Calculated properties

GeSiN₂O (P2₁)
functional: PBE0@PBE
computed band gap: 6.0 eV

Al₂Cu (P3̄m1), (101̄0) surface, 14.7 Å film
functional: PBEsol+D3
work function: 4.3 eV

GaAl₂P₃ (Cc), (010) surface, 17.5 Å film
functional: PBE+D3(BJ)
remark: doubtful: it includes the strain energy of another functional's geometry
surface energy: 1.1 J/m²

FeB-type HfSi, (100) surface, 13.7 Å film
functional: SevenNet-l3i5 (machine-learned potential)
surface energy: 2.2 J/m²

orthorhombic Sr₂Si, (010) surface, 10.3 Å film
functional: HSEsol
computed band gap: 0.4 eV

MoW₃Te₈ (Pm), As incorporated on the Te sublattice (As(Te)) (site 1 of 8), 12.5% As
functional: MS2
density of states within about 0.4 eV of the Fermi level: 0.321 states/eV per atom

Al₅In₃P₄As₄ (P1)
functional: r2SCAN
volume: 23 Å³ per atom

TiZnTe₄ (P2/m), (100) surface, 17.7 Å film
functional: PBEsol
computed band gap: 0.0 eV

HfZrTiN₃ (Imm2), (010) surface, 4.4 Å film
functional: PBE
work function: 1.9 eV

Mg₅S₃Se₂ (R3m), (112̄0) surface, 6.2 Å film
functional: HSE06
computed band gap: 3.8 eV

In₂Al₂BAs₅ (P1), neutral In monovacancy (V(In)) (site 2 of 2), 30-atom cell, from the pure elements
functional: rSCAN
remark: doubtful: it includes the strain energy of another functional's geometry
formation energy: 3.2 eV

rhombohedral graphite (C), neutral lattice vacancy (V(C)), under -0.75% of biaxial strain in the (0001) plane, 32-atom cell
functional: rev-vdW-DF2
remark: doubtful
net spin moment of the cell: 0.445 μB
largest spin moment on one atom: 0.089 μB

karrooite (MgTi2O5) (Cmcm), (001) surface, 15.2 Å film
functional: PBE
computed band gap: 2.2 eV
observed: bulk MgTi2O5 (Cmcm): band gap = 3.6 eV (298 K)

InGa3P2As2 (Cm), (010) surface, 4.0 Å film
functional: HSE06@PBE
computed smallest direct gap: 2.590 eV

Hf₁₂AsS₂₀Se₃ (R3)
functional: PBE0
remark: doubtful
computed widest gap near the Fermi level: 1.166 eV

Mo₃WS₈ (Imm2), neutral S monovacancy (V(S)) (site 4 of 4), 24-atom cell, from the pure elements
functional: LDA
remark: doubtful: it includes the strain energy of another functional's geometry
formation energy: 3.6 eV

HfZrMo₂W₂ (Imm2)
functional: RPBE
remark: doubtful: it includes the strain energy of another functional's geometry
formation energy: -0.2 eV per atom

LiAlPI (R3m)
functional: LDA
mean Fermi velocity: 2.842 10⁵ m/s

TiSi (Pnma), Zn substituting for Si, under +2.4% of biaxial strain in the (100) plane, 12.5% Zn
functional: PBE
density of states within about 0.4 eV of the Fermi level: 0.537 states/eV per atom

TaMoC₂ (P6̄m2)
functional: PET-MAD-S 1.6 (machine-learned potential)
lowest optical phonon at the zone centre (negative if imaginary): 149.3 cm⁻¹

La2BiO2 (I4/mmm), neutral La vacancy, 25-atom cell, from the pure elements
functional: AM05
remark: doubtful: it includes the strain energy of another functional's geometry
formation energy: 7.0 eV

2H-SnS2 (P-3m1)
functional: LDA
formation energy: -0.5 eV per atom
observed: formation enthalpy = -167.4 kJ/mol (298 K)

GeSiO₄ (C222₁), (110) surface, 15.2 Å film
functional: PBE
surface energy: 0.9 J/m²

NaBiO₂ (P2₁/m), (001) surface, 12.9 Å film
functional: SevenNet-0 (machine-learned potential)
remark: doubtful: the cells may differ in a second way, such as a distortion that only some of them made, so their differences needn't come from the stated change
surface energy: -0.5 J/m²

Sb₆SSe₄Te₄ (Cm), atomically thin sheet, 1 layer
functional: r2SCAN+D3(BJ)+SOC
remark: doubtful: it includes the strain energy of another functional's geometry
formation energy: -0.2 eV per atom

KSnAs (P6₃mc), (101̄0) surface, 7.1 Å film
functional: HSE06
electron affinity: 2.6 eV

ScAlN₂ (Pna2₁), (010) surface, 10.3 Å film
functional: r2SCAN+rVV10
ionization potential: 4.8 eV

W₃Mo₂, (100) slab, about 13 Å thick ({211} on the underlying cubic axes), with Ta for the outermost W
functional: r2SCAN+rVV10
work function: 3.9 eV

CaMgSi, (010) slab, about 9 Å thick, with Na for the outermost Mg
functional: PBE
density of states within about 0.2 eV of the Fermi level: 0.591 states/eV per atom

NaBiSSe (R3m), (112̄0) surface, 8.3 Å film
functional: PBE
ionization potential: 4.9 eV

MoIr₃ (Pm3̄m), (111) surface, 6.7 Å film
functional: PBEsol
surface energy: 2.7 J/m²

PtPdSe2S2 (P21/c)
functional: PBEsol
volume: 21 Å³ per atom